Relaxed structures from a DFT study of the aqueous cleavage of the Ti-O bond of Ti(OSiH3)2(OH)-OSiH3 (a cluster model of a silicate of Ti) by OH⁻; 3 further explicit waters, hydrolysis

They can include metastable forms and fragments. Learned potentials proposed many of the starting structures.

The reactants' complex (17 H, 8 O, 3 Si and 1 Ti atoms, charge -1, singlet), relaxed in B3LYP-D4 in a continuum of water:
29
pbc="F F F"
O 0.288 2.725 -1.094
Ti -0.026 1.243 -0.398
O -1.09 1.677 1.138
Si -1.056 1.5 2.753
O 1.433 0.608 0.704
Si 2.862 1.056 1.345
O -1.456 0.269 -1.276
Si -2.023 -0.023 -2.779
O -2.147 -1.642 0.565
O 1.16 0.188 -2.053
O 0.554 -2.01 1.093
O 1.08 -2.449 -1.546
H -1.976 -0.914 -0.083
H -2.181 2.255 3.373
H -1.194 0.075 3.167
H 0.211 2.014 3.345
H 3.181 0.207 2.525
H 3.968 0.897 0.358
H 2.851 2.478 1.784
H -1.459 -1.283 -3.337
H -1.696 1.085 -3.717
H -3.504 -0.172 -2.739
H -2.668 -1.234 1.273
H 1.162 -0.801 -1.915
H 2.093 0.451 -2.054
H -0.424 -1.9 1.027
H 0.902 -1.089 1.062
H 0.876 -2.391 -0.575
H 0.281 -2.82 -1.95

The products' complex (17 H, 8 O, 3 Si and 1 Ti atoms, charge -1, singlet), relaxed in B3LYP-D4 in a continuum of water:
29
pbc="F F F"
O -1.237 -0.779 1.577
Ti 0.144 0.412 1.304
O 1.596 -0.043 2.386
Si 3.174 -0.427 2.531
O -0.437 2.142 1.704
Si -0.749 3.636 1.126
O -1.327 0.16 -2.078
Si -2.342 1.458 -2.199
O 0.157 -3.759 -0.94
O 0.606 0.345 -0.339
O -2.083 -2.161 -0.665
O 2.008 -1.775 -1.227
H -1.584 -1.311 0.818
H 3.367 -1.386 3.652
H 3.989 0.786 2.81
H 3.693 -1.057 1.285
H 0.056 4.648 1.862
H -0.412 3.732 -0.32
H -2.187 3.974 1.295
H -3.495 1.025 -3.023
H -2.82 1.89 -0.86
H -1.675 2.613 -2.852
H 0.169 -4.284 -1.755
H 1.522 -0.972 -0.893
H -0.549 0.248 -1.439
H -1.317 -2.768 -0.803
H -1.906 -1.404 -1.264
H 0.87 -3.08 -1.06
H 2.77 -1.864 -0.635
